Simulation summary

rhombohedral Sc3AsTe2 [R-3m, No. 166], (01-12)-oriented surface by DFT (r2SCAN) => adsorption energy of whole N2 in r2SCAN -0.79 eV
orthorhombic CaAu3Sn2 [Pnma, No. 62], (201)-oriented surface by DFT (r2SCAN) => surface energy 0.6 J/m²
GdPt2Zn3 [P6/mmm], (30-31) surface by DFT (r2SCAN) => surface energy 1.4 J/m²
hexagonal LaGd3 [P63/mmc, No. 194] by DFT (r2SCAN) => bulk modulus 34 GPa
hexagonal La3AgSnS7 [P63, No. 173] by hybrid DFT (HSE06) => theoretical least direct gap 3.06 eV, theoretical band gap with spin-orbit coupling 2.92 eV
orthorhombic LiMgN by r2SCAN+rVV10 => elongation of the equilibrium shape 1.081, flatness of the equilibrium shape 1.05, share of the equilibrium shape on its main form of face 49 %, mean surface energy of the equilibrium shape 1.12 J/m², formation energy of a 5 nm particle -0.710 eV per atom, sphericity of the equilibrium shape 0.86
rhombohedral Ta2V3Os [R-3m, No. 166], (02-21)-oriented surface by DFT (r2SCAN) => surface energy 3.3 J/m²
monoclinic ScMo2O6 [P21, No. 4] by r2SCAN+U => magnetic moment 0.0 μB per atom
orthorhombic AgMg2AlSe4 [Pmn21, No. 31] by an optimally tuned hybrid (PBE-based) => tuned share of exact exchange at short range 38.3 %, spread of the Wannier function that it's tuned on 2.52 Å²
A15 W3Si, (221)-oriented surface by DFT (r2SCAN) => work function 4.3 eV
orthorhombic CoAl4 [Imma, No. 74], (010)-oriented surface, NM calculation by DFT (r2SCAN) => work function 4.4 eV
monoclinic Rh16Pt7Cu [Cm, No. 8], (021)-oriented surface by DFT (r2SCAN) => surface energy 2.4 J/m²